Calculated properties

titanium (P63/mmc), He interstitial migration, rate-limiting transition state for 3D diffusion, He adjacent to 4 Ti / DFT-r2SCAN / shortest He-Ti distance 1.91 Å / distance of He from the nearest ideal Ti site 1.73 Å / length of He's hop 2.32 Å